First-principles data

compound & space group & functional & mean atomic volume [Å3/atom] \\
\hline
Mg7Zn2 & P-3m1 & DFT (r2SCAN) & 20.2 \\